Ba2SnTiO6 [P4/mmm], (110) plane strained biaxially by -1% by PBE => theoretical Eg 1.9 eV
NbW2MoSe8 [P-6m2] by rVV10 => theoretical Eg 0.0 eV